{"compound": "Cd1 Cl8 Hg1 Pd1 Rb2", "space_group": "Cm", "method": "optB86b-vdW", "remark": "doubtful: it includes the strain energy of another functional's geometry", "energy of mixing from Rb2PdHg2Cl8 and Rb2PdCd2Cl8 in the C2/m structure [meV/atom]": 3.817}